At the GGA-PBE level, S substituting for P (site 2 of 3) in Al4P3As (space group R3m) (1 in 12) (remark: doubtful) shows a theoretical widest gap near the Fermi level of 0.940 eV.
At the GGA-PBE level, a rhombohedral PdCo(11-20) slab (space group R-3m) (8.0 Å film) shows a density of states within about 0.2 eV of the Fermi level of 1.239 states/eV per atom, a spin polarisation near the Fermi level of -77.56 % and a largest spin moment on one atom of 2.033 μB.
At the PBE+D3(BJ) level, a 2D sheet of rhombohedral Ti2N2ClBr (space group R3m) (1 layer) shows an energy of formation of -1.52 eV per atom.
At the MS2 level, a monoclinic SnPb5Se6(010) slab (space group C2/m) (12.9 Å film) (remark: doubtful: it includes the strain energy of another functional's geometry) shows a surface energy of 0.34 J/m².
At the rev-vdW-DF2 level, rhombohedral Pb2SSe (space group R-3m) shows a volume of 28.9 Å³ per atom.
According to DFT-LDA, a tetragonal Ca4PSbO(100) slab (space group I4mm) (11.3 Å film) has a surface energy of 1.06 J/m².
According to DFT-LDA, a neutral interstitial carbon atom in tetragonal Ni3Pt3CoMn (space group P-4m2) (32-atom cell, from the pure elements) has a defect formation energy of 0.85 eV.
According to MACE-MPA-0 (machine-learned potential), a neutral selenium-on-sulfur antisite defect in orthorhombic Cd2SSe (space group Pmn21) (32-atom cell, from the pure elements) has a defect formation energy of 0.02 eV.
According to PBE+D3(BJ), a molybdenum-for-tungsten substitution in trigonal SnWS2Se2 (space group P3m1) (1 in 4) has a substitution energy of -0.33 eV.
At the PBE+D3 level, MgZnTe2 (space group P-4m2) shows a theoretical band gap of 1.71 eV.
According to PET-MAD-S 1.6 (machine-learned potential), monoclinic In3Al2ScN6 (space group C2/m) has a bulk modulus of 217 GPa.
According to PET-MAD-S 1.6 (machine-learned potential), Ta2N (space group P-31m) has a volume of 13.3 Å³ per atom.